Computed values

[r2SCAN meta-GGA] TeSe in P1: density = 5.33 g/cm³, energy above competing phases = 1 meV/atom, cohesive energy = 2.41 eV/atom
[r2SCAN meta-GGA] Hf2TiO6 in P21/c: energy of formation = -3.66 eV/atom
[r2SCAN meta-GGA] TiNiGe in Pnma: shear modulus = 92 GPa, Young's modulus = 234 GPa
[r²SCAN, for the best-conducting or the mean polarisation] ZnTi4N5 in I4/m: energy of the lowest plasmon for the best-conducting or the mean polarisation = 2.14 eV
[r2SCAN meta-GGA] aluminum antimonate in I41md: density = 5.76 g/cm³, energy above competing phases = -110 meV/atom, cohesive energy = 5.23 eV/atom
[r²SCAN+rVV10] BeHfSe2 in P63mc: net moment = 0.00 μB/atom
[r2SCAN meta-GGA] Y4N3 in I-43m, spin-orbit: if heavy: logarithmic mean energy of the phonons that couple in r2SCAN, with any correction for spin-orbit coupling = 31.7 meV, product of λ and the phonons' mean square energy in r2SCAN, with any correction for spin-orbit coupling = 402 meV²
[r2SCAN meta-GGA] NiCu5Be2 in P4/mmm: volume = 10.3 Å³/atom
[r²SCAN+U] MnFe2O5 in C2/c: shear modulus = 92 GPa, Young's modulus = 240 GPa
[r²SCAN+rVV10] KCuS in Pnma: volume = 28.6 Å³/atom
[r2SCAN meta-GGA] Ba3GaN3HF in Cc: energy of formation = -1.28 eV/atom
[r2SCAN meta-GGA] In5O2 in P-3m1: shear modulus = 15 GPa, Young's modulus = 41 GPa